{"formula": "N on O's site with added H near the interface of amorphous HfO2 on amorphous InGaZn4O7", "case": "2.7 Å into the amorphous InGaZn4O7 from interface 1", "xc": "HISS", "remark": "one site in one model; one charge is only metastable; the passivant doesn't stay bonded at the defect; includes a wider rearrangement of the stack; an unsure charge correction; its depth differs with its charge; the same calculation in HSE06 missed its lab check", "transition level above valence band of amorphous InGaZn4O7 (+4/+3) [eV]": 5.02}